[rev-vdW-DF2] KTl2AuO2 (space group Pnnm): ρ = 8.05 g/cm³, energy above the convex hull of competing phases = 68 meV per atom
[DFT-r2SCAN] NaMn3O4 (space group C2/m): ρ = 4.82 g/cm³, energy above the convex hull of competing phases = 51 meV per atom, cohesion energy = 4.70 eV/atom, total density of states (TDOS) at E_F = 0.42 per eV per atom
[DFT-r2SCAN] Dy2SiTe (space group P63/mmc): ρ = 7.25 g/cm³, energy above the convex hull of competing phases = 15 meV per atom, total density of states (TDOS) at E_F = 0.12 per eV per atom
[DFT-PBE] C14 Laves phase ScRe2: ρ = 13.31 g/cm³, energy above the convex hull of competing phases = -160 meV per atom, cohesion energy = 6.94 eV/atom, total density of states (TDOS) at E_F = 0.75 per eV per atom
[r2SCAN+rVV10] indium gallium zinc oxide (space group R3m): ρ = 6.45 g/cm³, energy above the convex hull of competing phases = 24 meV per atom, cohesion energy = 4.61 eV/atom [experiment: ZnInGaO4 (R-3m): density 6.1 g/cm³ (single crystal, epitaxial film, X-ray reflectivity)]
[DFT-PBE] ordered Sn0.2Ge0.8Te (space group R3m): ρ = 5.97 g/cm³, energy above the convex hull of competing phases = 7 meV per atom, cohesion energy = 3.14 eV/atom
[DFT-r2SCAN] HfTaVB6 (space group P6_3/mmc): ρ = 9.73 g/cm³, energy above the convex hull of competing phases = 59 meV per atom, cohesion energy = 7.04 eV/atom, total density of states (TDOS) at E_F = 0.30 per eV per atom
[DFT-r2SCAN] lithium zinc germanate (space group Pmn2_1): ρ = 4.19 g/cm³, energy above the convex hull of competing phases = -34 meV per atom, cohesion energy = 4.53 eV/atom
[r2SCAN+rVV10] Cs2SnI3Br3 (space group Fmm2): ρ = 4.70 g/cm³, energy above the convex hull of competing phases = 11 meV per atom, cohesion energy = 2.79 eV/atom
[optB86b-vdW] lead(IV) oxide (space group P4_2/nmc): ρ = 9.92 g/cm³, energy above the convex hull of competing phases = 32 meV per atom, total density of states (TDOS) at E_F = 0.05 per eV per atom [experiment: PbO2 (P42/mnm): density 9.4 g/cm³ (298 K)]
[DFT-r2SCAN] PbAs2O6 (space group P-31m): ρ = 6.57 g/cm³, energy above the convex hull of competing phases = -67 meV per atom, cohesion energy = 4.24 eV/atom [experiment: density 6.42 g/cm³ (288 K, specific gravity 15/15 C, crystalline salt)]
[DFT-r2SCAN] Fe3AlC (space group R-3m): ρ = 6.18 g/cm³, energy above the convex hull of competing phases = 114 meV per atom, cohesion energy = 5.07 eV/atom, total density of states (TDOS) at E_F = 0.64 per eV per atom